Relaxed structures from a DFT study of CH2C(C)CH adsorbed on Al-terminated D023-ZrAl3(110)

They can include metastable forms and reference structures, such as a clean host or a free molecule. Learned potentials proposed many of the starting structures, and made any amorphous part.

A slab (Al66C4H3Zr18), relaxed in rev-vdW-DF2 with the first 48 atoms held:
91
Lattice="12.1265 0 0 -0.2084 12.1247 0 0 0 25" pbc="T T F"
Al 6.063 0 6
Al 0.993 1.01 6
Al 8.05 2.021 6
Al 2.979 3.031 6
Al 10.036 4.042 6
Al 4.966 5.052 6
Al -0.104 6.062 6
Al 6.952 7.073 6
Al 1.882 8.083 6
Al 8.938 9.094 6
Al 3.869 10.104 6
Al 10.925 11.114 6
Al 3.529 0.505 7.417
Zr 10.662 1.439 7.417
Zr 5.437 2.602 7.417
Al 0.444 3.537 7.417
Al 7.502 4.546 7.417
Zr 2.508 5.481 7.417
Zr 9.41 6.644 7.417
Al 4.416 7.579 7.417
Al 11.474 8.588 7.417
Zr 6.481 9.523 7.417
Zr 1.256 10.685 7.417
Al 8.389 11.62 7.417
Al 6.063 0 8.834
Al 0.993 1.01 8.834
Al 8.05 2.021 8.834
Al 2.979 3.031 8.834
Al 10.036 4.042 8.834
Al 4.966 5.052 8.834
Al -0.104 6.062 8.834
Al 6.952 7.073 8.834
Al 1.882 8.083 8.834
Al 8.938 9.094 8.834
Al 3.869 10.104 8.834
Al 10.925 11.114 8.834
Zr 3.451 0.581 10.25
Al 10.584 1.516 10.25
Al 5.515 2.525 10.25
Zr 0.522 3.46 10.25
Zr 7.423 4.623 10.25
Al 2.43 5.558 10.25
Al 9.488 6.567 10.25
Zr 4.495 7.502 10.25
Zr 11.396 8.665 10.25
Al 6.403 9.599 10.25
Al 1.334 10.608 10.25
Zr 8.467 11.543 10.25
Al 8.051 2.026 11.578
Al 10.036 4.041 11.582
Al -0.102 6.055 11.583
Al 1.896 8.072 11.578
Al 5.866 12.118 11.641
Al 1.014 1.025 11.715
Al 2.96 3.006 11.717
Al 4.965 5.055 11.696
Al 8.954 9.11 11.743
Al 3.883 10.117 11.655
Al 10.935 11.114 11.677
Al 6.908 7.076 11.778
Zr 5.441 2.583 13.034
Zr 2.485 5.463 13.039
Zr 1.283 10.663 13.016
Zr 10.66 1.446 13.053
Zr 9.4 6.639 13.07
Al 4.444 7.509 13.245
Zr 6.486 9.6 13.161
Al 3.462 0.551 13.321
Al 11.453 8.642 13.324
Al 8.463 11.605 13.317
Al 0.507 3.458 13.424
Al 7.426 4.587 13.402
Al 8.064 2.043 14.234
Al 10.03 4.042 14.242
Al 12.004 6.052 14.241
Al 1.847 8.026 14.23
Al 6.018 0.164 14.374
Al 3.661 10.042 14.433
Al 1.038 0.998 14.547
Al 2.964 2.995 14.547
Al 4.961 5.039 14.49
Al 10.995 11.117 14.453
Al 6.934 6.978 14.672
Al 9.174 8.887 14.735
C 5.393 10.51 15.159
C 7.809 10.112 15.361
C 6.444 9.685 15.63
H 8.016 11.155 15.652
C 6.245 8.307 16.143
H 5.188 8.079 16.343
H 6.868 8.085 17.024

A slab (Al66C4H3Zr18), relaxed in rev-vdW-DF2 with the first 48 atoms held:
91
Lattice="12.1265 0 0 -0.2084 12.1247 0 0 0 25" pbc="T T F"
Al 6.063 0 6
Al 0.993 1.01 6
Al 8.05 2.021 6
Al 2.979 3.031 6
Al 10.036 4.042 6
Al 4.966 5.052 6
Al -0.104 6.062 6
Al 6.952 7.073 6
Al 1.882 8.083 6
Al 8.938 9.094 6
Al 3.869 10.104 6
Al 10.925 11.114 6
Al 3.529 0.505 7.417
Zr 10.662 1.439 7.417
Zr 5.437 2.602 7.417
Al 0.444 3.537 7.417
Al 7.502 4.546 7.417
Zr 2.508 5.481 7.417
Zr 9.41 6.644 7.417
Al 4.416 7.579 7.417
Al 11.474 8.588 7.417
Zr 6.481 9.523 7.417
Zr 1.256 10.685 7.417
Al 8.389 11.62 7.417
Al 6.063 0 8.834
Al 0.993 1.01 8.834
Al 8.05 2.021 8.834
Al 2.979 3.031 8.834
Al 10.036 4.042 8.834
Al 4.966 5.052 8.834
Al -0.104 6.062 8.834
Al 6.952 7.073 8.834
Al 1.882 8.083 8.834
Al 8.938 9.094 8.834
Al 3.869 10.104 8.834
Al 10.925 11.114 8.834
Zr 3.451 0.581 10.25
Al 10.584 1.516 10.25
Al 5.515 2.525 10.25
Zr 0.522 3.46 10.25
Zr 7.423 4.623 10.25
Al 2.43 5.558 10.25
Al 9.488 6.567 10.25
Zr 4.495 7.502 10.25
Zr 11.396 8.665 10.25
Al 6.403 9.599 10.25
Al 1.334 10.608 10.25
Zr 8.467 11.543 10.25
Al 6.054 0.008 11.593
Al 8.034 2.008 11.591
Al -0.099 6.079 11.571
Al 1.889 8.104 11.573
Al 3.866 10.122 11.585
Al 0.995 1.016 11.713
Al 2.96 3.005 11.726
Al 10.02 4.026 11.676
Al 4.97 5.066 11.731
Al 6.952 7.043 11.733
Al 8.942 9.087 11.722
Al 10.913 11.081 11.703
Zr 10.592 1.374 12.985
Al 0.315 3.437 13.049
Zr 6.45 9.533 13.046
Zr 5.402 2.618 13.098
Zr 2.451 5.46 13.127
Zr 9.463 6.602 13.076
Zr 1.254 10.707 13.053
Al 3.431 0.58 13.336
Al 4.479 7.518 13.426
Al 11.412 8.687 13.412
Al 8.418 11.527 13.399
Al 7.514 4.569 13.472
Al 8.04 1.986 14.24
Al 1.884 8.153 14.214
Al 3.864 10.108 14.241
Al 6.045 0.01 14.256
Al -0.081 6.168 14.262
Al 5.043 5.09 14.55
Al 6.971 7.063 14.533
Al 8.938 9.076 14.537
Al 10.876 11.112 14.544
Al 0.857 1.016 14.581
Al 10.148 3.878 14.569
C 1.119 4.483 14.649
Al 3.019 3.125 14.79
C 0.625 3.63 15.703
C 1.48 2.476 15.92
C 11.434 3.834 16.309
H 11.284 4.84 16.729
H 1.475 2.012 16.918
H 11.156 3.063 17.041

A slab (Al66C4H3Zr18), relaxed in rev-vdW-DF2 with the first 48 atoms held:
91
Lattice="12.1265 0 0 -0.2084 12.1247 0 0 0 25" pbc="T T F"
Al 6.063 0 6
Al 0.993 1.01 6
Al 8.05 2.021 6
Al 2.979 3.031 6
Al 10.036 4.042 6
Al 4.966 5.052 6
Al -0.104 6.062 6
Al 6.952 7.073 6
Al 1.882 8.083 6
Al 8.938 9.094 6
Al 3.869 10.104 6
Al 10.925 11.114 6
Al 3.529 0.505 7.417
Zr 10.662 1.439 7.417
Zr 5.437 2.602 7.417
Al 0.444 3.537 7.417
Al 7.502 4.546 7.417
Zr 2.508 5.481 7.417
Zr 9.41 6.644 7.417
Al 4.416 7.579 7.417
Al 11.474 8.588 7.417
Zr 6.481 9.523 7.417
Zr 1.256 10.685 7.417
Al 8.389 11.62 7.417
Al 6.063 0 8.834
Al 0.993 1.01 8.834
Al 8.05 2.021 8.834
Al 2.979 3.031 8.834
Al 10.036 4.042 8.834
Al 4.966 5.052 8.834
Al -0.104 6.062 8.834
Al 6.952 7.073 8.834
Al 1.882 8.083 8.834
Al 8.938 9.094 8.834
Al 3.869 10.104 8.834
Al 10.925 11.114 8.834
Zr 3.451 0.581 10.25
Al 10.584 1.516 10.25
Al 5.515 2.525 10.25
Zr 0.522 3.46 10.25
Zr 7.423 4.623 10.25
Al 2.43 5.558 10.25
Al 9.488 6.567 10.25
Zr 4.495 7.502 10.25
Zr 11.396 8.665 10.25
Al 6.403 9.599 10.25
Al 1.334 10.608 10.25
Zr 8.467 11.543 10.25
Al 6.068 0.002 11.626
Al 8.048 2.017 11.626
Al 10.026 4.05 11.582
Al -0.1 6.068 11.579
Al 1.877 8.079 11.579
Al 3.86 10.114 11.582
Al 0.997 1.016 11.713
Al 6.946 7.069 11.713
Al 8.943 9.124 11.718
Al 10.895 11.109 11.718
Al 2.979 3.006 11.772
Al 4.991 5.053 11.772
Zr 2.48 5.508 13.014
Zr 9.438 6.673 13.03
Zr 1.227 10.656 13.03
Zr 10.655 1.464 13.059
Zr 6.456 9.529 13.059
Zr 5.476 2.563 13.168
Al 3.431 0.497 13.281
Al 7.506 4.644 13.282
Al 8.398 11.611 13.349
Al 0.509 3.49 13.39
Al 4.464 7.513 13.39
Al 11.386 8.674 13.436
Al 10.076 4.107 14.241
Al -0.091 6.078 14.235
Al 1.866 8.069 14.235
Al 3.803 10.062 14.241
Al 8.163 2.182 14.33
Al 5.695 12.008 14.33
Al 1.003 1.008 14.537
Al 6.955 7.062 14.537
Al 8.928 9.141 14.553
Al 10.876 11.124 14.553
Al 2.916 2.975 14.673
Al 5.02 5.115 14.674
C 4.764 3.263 15.271
C 6.532 1.525 15.376
H 7.15 0.918 16.077
C 5.608 2.433 16.136
C 5.578 2.459 17.492
H 4.898 3.127 18.021
H 6.231 1.816 18.086

A slab (Al66C4H3Zr18), relaxed in rev-vdW-DF2 with the first 48 atoms held:
91
Lattice="12.1265 0 0 -0.2084 12.1247 0 0 0 25" pbc="T T F"
Al 6.063 0 6
Al 0.993 1.01 6
Al 8.05 2.021 6
Al 2.979 3.031 6
Al 10.036 4.042 6
Al 4.966 5.052 6
Al -0.104 6.062 6
Al 6.952 7.073 6
Al 1.882 8.083 6
Al 8.938 9.094 6
Al 3.869 10.104 6
Al 10.925 11.114 6
Al 3.529 0.505 7.417
Zr 10.662 1.439 7.417
Zr 5.437 2.602 7.417
Al 0.444 3.537 7.417
Al 7.502 4.546 7.417
Zr 2.508 5.481 7.417
Zr 9.41 6.644 7.417
Al 4.416 7.579 7.417
Al 11.474 8.588 7.417
Zr 6.481 9.523 7.417
Zr 1.256 10.685 7.417
Al 8.389 11.62 7.417
Al 6.063 0 8.834
Al 0.993 1.01 8.834
Al 8.05 2.021 8.834
Al 2.979 3.031 8.834
Al 10.036 4.042 8.834
Al 4.966 5.052 8.834
Al -0.104 6.062 8.834
Al 6.952 7.073 8.834
Al 1.882 8.083 8.834
Al 8.938 9.094 8.834
Al 3.869 10.104 8.834
Al 10.925 11.114 8.834
Zr 3.451 0.581 10.25
Al 10.584 1.516 10.25
Al 5.515 2.525 10.25
Zr 0.522 3.46 10.25
Zr 7.423 4.623 10.25
Al 2.43 5.558 10.25
Al 9.488 6.567 10.25
Zr 4.495 7.502 10.25
Zr 11.396 8.665 10.25
Al 6.403 9.599 10.25
Al 1.334 10.608 10.25
Zr 8.467 11.543 10.25
Al 12.015 6.029 11.546
Al 8.04 2.015 11.582
Al 1.865 8.094 11.582
Al 3.868 10.113 11.583
Al 5.853 12.123 11.587
Al 1.011 1.034 11.715
Al 2.968 3.017 11.711
Al 10.023 4.043 11.667
Al 4.973 5.069 11.707
Al 6.949 7.063 11.729
Al 10.927 11.11 11.704
Al 8.974 9.099 11.782
Zr 10.654 1.444 13.039
Zr 2.463 5.501 13.008
Zr 1.281 10.712 13.035
Zr 5.441 2.6 13.063
Zr 9.484 6.589 13.12
Zr 6.48 9.535 13.069
Al 0.508 3.483 13.32
Al 4.403 7.535 13.279
Al 11.411 8.728 13.323
Al 3.469 0.583 13.407
Al 8.467 11.548 13.441
Al 7.399 4.571 13.581
Al 6.064 -0.001 14.245
Al 8.024 1.971 14.246
Al 0.006 6.211 14.162
Al 1.903 8.144 14.236
Al 3.875 10.111 14.239
Al 10.123 3.796 14.444
Al 1.008 1.038 14.546
Al 2.929 3.034 14.542
Al 4.832 5.054 14.497
Al 10.932 11.127 14.53
Al 6.632 7.27 14.677
Al 8.96 9.129 14.768
C 8.078 5.998 14.877
C 10.449 5.559 15.302
C 9.257 6.36 15.555
H 11.236 5.691 16.081
C 9.344 7.677 16.265
H 10.324 7.847 16.735
H 8.548 7.809 17.015

A slab (Al66C4H3Zr18), relaxed in rev-vdW-DF2 with the first 48 atoms held:
91
Lattice="12.1265 0 0 -0.2084 12.1247 0 0 0 25" pbc="T T F"
Al 6.063 0 6
Al 0.993 1.01 6
Al 8.05 2.021 6
Al 2.979 3.031 6
Al 10.036 4.042 6
Al 4.966 5.052 6
Al -0.104 6.062 6
Al 6.952 7.073 6
Al 1.882 8.083 6
Al 8.938 9.094 6
Al 3.869 10.104 6
Al 10.925 11.114 6
Al 3.529 0.505 7.417
Zr 10.662 1.439 7.417
Zr 5.437 2.602 7.417
Al 0.444 3.537 7.417
Al 7.502 4.546 7.417
Zr 2.508 5.481 7.417
Zr 9.41 6.644 7.417
Al 4.416 7.579 7.417
Al 11.474 8.588 7.417
Zr 6.481 9.523 7.417
Zr 1.256 10.685 7.417
Al 8.389 11.62 7.417
Al 6.063 0 8.834
Al 0.993 1.01 8.834
Al 8.05 2.021 8.834
Al 2.979 3.031 8.834
Al 10.036 4.042 8.834
Al 4.966 5.052 8.834
Al -0.104 6.062 8.834
Al 6.952 7.073 8.834
Al 1.882 8.083 8.834
Al 8.938 9.094 8.834
Al 3.869 10.104 8.834
Al 10.925 11.114 8.834
Zr 3.451 0.581 10.25
Al 10.584 1.516 10.25
Al 5.515 2.525 10.25
Zr 0.522 3.46 10.25
Zr 7.423 4.623 10.25
Al 2.43 5.558 10.25
Al 9.488 6.567 10.25
Zr 4.495 7.502 10.25
Zr 11.396 8.665 10.25
Al 6.403 9.599 10.25
Al 1.334 10.608 10.25
Zr 8.467 11.543 10.25
Al 8.057 2.011 11.593
Al 10.023 4.026 11.591
Al 1.899 8.089 11.572
Al 3.889 10.111 11.573
Al 5.873 12.123 11.585
Al 1.007 1.015 11.731
Al 2.949 3.03 11.733
Al 4.96 5.056 11.722
Al 12.007 6.046 11.676
Al 6.919 7.061 11.703
Al 8.944 9.095 11.713
Al 10.899 11.095 11.726
Zr 5.448 2.572 13.046
Zr 9.346 6.573 12.985
Al 11.377 8.456 13.048
Zr 10.679 1.405 13.098
Zr 2.466 5.534 13.076
Zr 6.503 9.521 13.053
Zr 1.236 10.627 13.128
Al 8.466 11.524 13.336
Al 3.468 0.566 13.426
Al 7.408 4.573 13.399
Al 4.517 7.518 13.412
Al 0.467 3.55 13.472
Al 10.001 4.031 14.24
Al 3.939 10.107 14.214
Al 5.859 12.12 14.241
Al 8.06 2.003 14.256
Al 1.988 8.107 14.263
Al 1.029 1.088 14.55
Al 2.97 3.05 14.533
Al 4.948 5.051 14.537
Al 6.951 7.024 14.544
Al 11.857 6.172 14.569
Al 8.947 8.957 14.581
C 0.283 9.278 14.648
Al 11.018 11.156 14.79
C 11.566 8.77 15.702
C 10.396 9.605 15.92
C 11.793 7.456 16.31
H 0.676 7.325 16.729
H 9.931 9.588 16.916
H 11.03 7.165 17.045
